DFT results

Nb2AlC MAX phase (P63/mmc)
functional: PBE+D3
remark: the same as without the splitting, since it is a metal in PBE+D3
highest phonon at Γ with LO-TO splitting: 651 cm⁻¹

chalcopyrite copper indium sulfide (I-42d, tetragonal)
functional: r²SCAN+rVV10
highest phonon at Γ with LO-TO splitting: 344 cm⁻¹